1. Ge2IrYb2 (C2/m): r²SCAN electrons per atom (filled shells, Yb 5d) 1.9, band centre from the Fermi level (filled shells, Yb 5d) -3.43 eV, electrons per atom (filled shells, Yb 4f) 13.6, band centre from the Fermi level (filled shells, Yb 4f) -0.69 eV, electrons per atom (filled shells, Ir 5d) 8.1, band centre from the Fermi level (filled shells, Ir 5d) -2.76 eV
2. CF2GdKO3 (Fddd): r²SCAN electrons per atom (filled shells, C 2p) 1.4, band centre from the valence band top (filled shells, C 2p) -5.90 eV, electrons per atom (filled shells, O 2p) 4.8, band centre from the valence band top (filled shells, O 2p) -2.99 eV, electrons per atom (filled shells, F 2p) 5.6, band centre from the valence band top (filled shells, F 2p) -3.25 eV
3. Fe17Ni12 (I-43m): r²SCAN electrons per atom (filled shells, Fe 3d) 6.7, band centre from the Fermi level (filled shells, Fe 3d) -3.03 eV, electrons per atom (filled shells, Ni 3d) 8.8, band centre from the Fermi level (filled shells, Ni 3d) -2.68 eV
4. BiCLa4Sn (Cmcm): r²SCAN electrons per atom (filled shells, La 5d) 1.9, electrons per atom (filled shells, La 4f) 0.2, band centre from the Fermi level (filled shells, La 4f) -1.62 eV, electrons per atom (filled shells, Sn 5s) 1.4, band centre from the Fermi level (filled shells, Sn 5s) -7.01 eV, electrons per atom (filled shells, Sn 5p) 3.1
5. MnO8Ta2Zn2 (C2/c): r²SCAN+U electrons per atom (filled shells, O 2p) 5.1, band centre from the valence band top (filled shells, O 2p) -3.73 eV
6. Pt2Ag4Au5 (C2/m): r²SCAN electrons per atom (filled shells, Pt 5d) 9.1, band centre from the Fermi level (filled shells, Pt 5d) -2.64 eV, electrons per atom (filled shells, Ag 4d) 9.9, band centre from the Fermi level (filled shells, Ag 4d) -4.62 eV, electrons per atom (filled shells, Au 5d) 9.8, band centre from the Fermi level (filled shells, Au 5d) -4.33 eV
7. CuGeP3Si (Cm): r²SCAN electrons per atom (filled shells, P 3p) 3.8, band centre from the Fermi level (filled shells, P 3p) -4.74 eV
8. Ca2InN2 (C2/m): r²SCAN electrons per atom (filled shells, In 5s) 1.0, band centre from the Fermi level (filled shells, In 5s) -6.17 eV, electrons per atom (filled shells, In 5p) 1.5, band centre from the Fermi level (filled shells, In 5p) -2.63 eV, electrons per atom (filled shells, N 2p) 4.5, band centre from the Fermi level (filled shells, N 2p) -2.48 eV
9. CoGa4Ni3Y2 (P-4m2): r²SCAN electrons per atom (filled shells, Y 4d) 2.0, band centre from the Fermi level (filled shells, Y 4d) -2.56 eV, electrons per atom (filled shells, Co 3d) 7.9, band centre from the Fermi level (filled shells, Co 3d) -1.83 eV, electrons per atom (filled shells, Ni 3d) 8.9, band centre from the Fermi level (filled shells, Ni 3d) -1.92 eV
10. C15H11IO4 (P-1): r²SCAN+rVV10 electrons per atom (filled shells, C 2p) 2.7, band centre from the valence band top (filled shells, C 2p) -5.09 eV, electrons per atom (filled shells, H 1s) 0.7, band centre from the valence band top (filled shells, H 1s) -5.75 eV, electrons per atom (filled shells, O 2p) 4.4, band centre from the valence band top (filled shells, O 2p) -4.22 eV
11. Al2Cu2MgPd2Ti (P-4m2): r²SCAN electrons per atom (filled shells, Ti 3d) 2.9, band centre from the Fermi level (filled shells, Ti 3d) -2.20 eV, electrons per atom (filled shells, Pd 4d) 9.3, band centre from the Fermi level (filled shells, Pd 4d) -3.99 eV, electrons per atom (filled shells, Cu 3d) 9.7, band centre from the Fermi level (filled shells, Cu 3d) -3.47 eV
12. AuCd4La2Rh (Amm2): r²SCAN electrons per atom (filled shells, La 5d) 2.6, band centre from the Fermi level (filled shells, La 5d) -2.28 eV, electrons per atom (filled shells, La 4f) 0.2, band centre from the Fermi level (filled shells, La 4f) -1.68 eV, electrons per atom (filled shells, Rh 4d) 8.6, band centre from the Fermi level (filled shells, Rh 4d) -2.15 eV
13. C18H24Cl2N4O2 (P-1): r²SCAN+rVV10 electrons per atom (filled shells, C 2p) 2.8, band centre from the valence band top (filled shells, C 2p) -4.67 eV, electrons per atom (filled shells, H 1s) 0.6, band centre from the valence band top (filled shells, H 1s) -5.62 eV, electrons per atom (filled shells, O 2p) 5.0, band centre from the valence band top (filled shells, O 2p) -3.72 eV
14. Ra2CdNpO6 (Fm-3m): r²SCAN+U electrons per atom (filled shells, O 2p) 4.9, band centre from the valence band top (filled shells, O 2p) -2.04 eV
15. AuLaPdSn2 (P21/m): r²SCAN electrons per atom (filled shells, La 5d) 2.0, band centre from the Fermi level (filled shells, La 5d) -2.26 eV, electrons per atom (filled shells, La 4f) 0.2, band centre from the Fermi level (filled shells, La 4f) -1.68 eV, electrons per atom (filled shells, Pd 4d) 9.3, band centre from the Fermi level (filled shells, Pd 4d) -3.23 eV
16. C6H7N2NaO6 (P-1): r²SCAN+rVV10 electrons per atom (filled shells, H 1s) 0.5, band centre from the valence band top (filled shells, H 1s) -6.43 eV